Computed values

crystal & symmetry & case & theory & remark & result \\
\hline
trigonal MoSeTe & P3m1, no. 156 & shear strain of +1.5% between the [11-20] and [0001] directions & HSE06@PBE & - & calculated smallest direct gap 1.327 eV \\
rhombohedral CoRuSi4 & R-3m, no. 166 & at 16 GPa & LAK & - & volume 13 Å³ per atom \\
orthorhombic Ag3InO2 & Pmma, no. 51 & - & PBE & - & volume 20 Å³ per atom \\
Na3LiNb4O12 & C2 & +1.5% biaxial strain in the (001) plane & r2SCAN+D3(BJ)-ATM & doubtful & hole mass (harmonic mean over directions) 2.949 m_e \\
Pb2WMoO8 & I-4 & +3% biaxial strain in the (100) plane, other dimensions held & PBE & - & energy relative to the unstrained cell 9.601 meV/atom; mean in-plane stress, positive in tension 3.130 GPa \\
orthorhombic BrCaSb & Fmmm, no. 69 & - & LDA & - & volume 27 Å³ per atom \\
LiInSi2O6 & Pmm2 & - & PBE & - & mean electron mass 0.43 electron masses \\
orthorhombic disilicon dinitride oxide & Cmc2_1, no. 36 & -3.6% (010) biaxial strain, out-of-plane dimension fixed & PET-OMAD-S+D3(BJ) (machine-learned potential) & - & energy relative to the unstrained cell 27.98 meV/atom; mean in-plane stress, positive in tension -10.79 GPa \\
GeC5Si2 & Cm & -2% uniaxial strain along [100] & GFN1-xTB (tight binding) & - & volume 10 Å³ per atom \\
orthorhombic Cr2MoN4W & Pmm2, no. 25 & -1.5% (001) biaxial strain & PBE & - & density of states within about 0.2 eV of the Fermi level 0.578 states/eV per atom; spin polarisation near the Fermi level 16.22 %; largest spin moment on one atom 1.073 μB \\
tetragonal BaCaMn2O6 & P4/mmm, no. 123 & - & LDA & not the ground state & energy of formation -2.7 eV per atom \\
orthorhombic NbO8TaV2 & Imm2, no. 44 & ε_[010] = -0.8%, uniaxial & PBE & - & longest distance from V to its first shell of neighbours 2.043 Å; mean transverse strain 0.149 % \\